First-principles data

Pb8Se5STe2 (F222)
functional: PBEsol
formation energy per atom: -0.47 eV per atom